cubic NbWCr4 in F-43m by DFT (r2SCAN) → unscreened plasma energy of free electrons 3.69 eV, lowest plasmon 10.55 eV, sunlight absorbed by an opaque piece 38 %, daylight through a 10 nm film 9 %, mean interband ε2 from 800 to 2500 nm 42
YHf2Ir3 in P4/mmm by DFT (r2SCAN) → unscreened plasma energy of free electrons 3.66 eV, least unscreened plasma energy over polarisations 3.04 eV, lowest plasmon 13.66 eV, plasmonic quality −ε1/ε2 at 633 nm 0.12, sunlight absorbed by an opaque piece 44 %, daylight through a 10 nm film 30 %
tetragonal MgAu4Al3 in I4/mmm by DFT (r2SCAN) → unscreened plasma energy of free electrons 8.02 eV, least unscreened plasma energy over polarisations 7.80 eV, lowest plasmon 15.65 eV, plasmonic quality −ε1/ε2 at 633 nm 1.3, sunlight absorbed by an opaque piece 17 %, daylight through a 10 nm film 17 %
Mg6IrGa2 in P-62m by DFT (r2SCAN) → unscreened plasma energy of free electrons 5.00 eV, least unscreened plasma energy over polarisations 4.71 eV, lowest plasmon 12.41 eV, plasmonic quality −ε1/ε2 at 633 nm 0.46, sunlight absorbed by an opaque piece 29 %, daylight through a 10 nm film 19 %
Zn in P63/mmc by DFT (r2SCAN) → unscreened plasma energy of free electrons 8.87 eV, least unscreened plasma energy over polarisations 8.20 eV, lowest plasmon 12.14 eV, plasmonic quality −ε1/ε2 at 633 nm 0.32, sunlight absorbed by an opaque piece 22 %, daylight through a 10 nm film 6 %
tetragonal ZrMnNiSi2 in I-4m2 by DFT (r2SCAN) → unscreened plasma energy of free electrons 1.95 eV, lowest plasmon 18.47 eV, sunlight absorbed by an opaque piece 46 %, daylight through a 10 nm film 26 %, mean interband ε2 from 800 to 2500 nm 38
orthorhombic Sr3Ag3Al8 in Immm by DFT (r2SCAN) → unscreened plasma energy of free electrons 3.79 eV, least unscreened plasma energy over polarisations 3.43 eV, lowest plasmon 12.49 eV, plasmonic quality −ε1/ε2 at 633 nm 0.06, sunlight absorbed by an opaque piece 40 %, daylight through a 10 nm film 18 %
rhombohedral BaMg12Au6 in R-3m by DFT (r2SCAN) → unscreened plasma energy of free electrons 4.16 eV, lowest plasmon 9.13 eV, plasmonic quality −ε1/ε2 at 633 nm 0.93, sunlight absorbed by an opaque piece 24 %, daylight through a 10 nm film 26 %, width of hyperbolic range 0.00 eV
orthorhombic SrIn4Ga in Cmcm by DFT (r2SCAN) → unscreened plasma energy of free electrons 4.72 eV, least unscreened plasma energy over polarisations 4.16 eV, lowest plasmon 11.15 eV, plasmonic quality −ε1/ε2 at 633 nm 0.75, sunlight absorbed by an opaque piece 24 %, daylight through a 10 nm film 15 %
orthorhombic Ag3Zn5 in Cmmm by DFT (r2SCAN) → unscreened plasma energy of free electrons 8.72 eV, least unscreened plasma energy over polarisations 8.47 eV, lowest plasmon 10.12 eV, plasmonic quality −ε1/ε2 at 633 nm 0.56, sunlight absorbed by an opaque piece 22 %, daylight through a 10 nm film 21 %
orthorhombic LaAl2 in Imma by DFT (r2SCAN) → unscreened plasma energy of free electrons 2.81 eV, least unscreened plasma energy over polarisations 2.64 eV, lowest plasmon 12.85 eV, sunlight absorbed by an opaque piece 42 %, daylight through a 10 nm film 17 %, width of hyperbolic range 0.00 eV
rhombohedral ScInO in R-3m by DFT (r2SCAN) → unscreened plasma energy of free electrons 4.59 eV, least unscreened plasma energy over polarisations 1.62 eV, lowest plasmon 12.60 eV, plasmonic quality −ε1/ε2 at 633 nm 0.14, sunlight absorbed by an opaque piece 39 %, daylight through a 10 nm film 27 %